Calculated properties

Cu2Ga2STe3 (C2); DFT-HSE06; calculated E_gap: 1.44 eV